Computed values

monoclinic Na2CuAg3Cl6 (space group C2), -1.2% (100) biaxial strain
functional: SCAN+rVV10
calculated band gap: 1.27 eV

ferroelectric sodium nitrite
functional: LDA
calculated band gap: 2.24 eV
lab value: optical gap = 3.14 eV (single crystal, 298 K, approximate, optical absorption edge)

monoclinic ScBiSe3 (space group P2_1/m)
functional: DD-r2SCANH
calculated band gap: 1.68 eV

RbLiZrF6 (space group P312), on the lattice of CsLiZrF6
functional: r2SCAN+D3(BJ)-ATM
calculated band gap: 7.86 eV

rhombohedral GaAl2BP4 (space group R3m)
functional: rev-vdW-DF2
calculated band gap: 0.97 eV

trigonal HgZn3STe3 (space group P3m1), +0.8% (10-10) biaxial strain
functional: revPBE0
calculated band gap: 1.18 eV

cooperite (platinous sulfide), -4.5% biaxial strain in (100), no Poisson relaxation
functional: M11
calculated band gap: 6.13 eV
lab value: unstrained PtS (P42/mmc): optical gap = 0.8 eV (298 K)

trigonal Bi2H2ClI3 (space group P3m1)
functional: DD-PBE0
calculated band gap: 1.55 eV

PtCuSbS2 (space group Cmc21)
functional: HSE06
remark: doubtful
calculated band gap: 0.51 eV

trigonal Ca2HgZn3O6 (space group P3m1)
functional: CAM-B3LYP
calculated band gap: 4.24 eV

Nb (columbium), -2% (001) biaxial strain
functional: PBEsol
calculated band gap: 0.00 eV
lab value: unstrained Nb (Im-3m): band gap = 0 eV (a metal, no gap)

cubic WV (space group Fd-3m)
functional: HSE06
calculated band gap: 0.00 eV